We ran HSE06 hybrid DFT on Sc(Hf) in monoclinic hafnium oxide (charge +1, spin 1, about C1 symmetry, nucleus: O with 2 Hf at 2.04 to 2.07 Å and 1 Sc at 2.16 Å, 2.56 Å from the atom with the most spin) (remark: a lower, rearranged state exists) and found that its integrated p spin density inside the atomic PAW sphere is 0.078 electrons.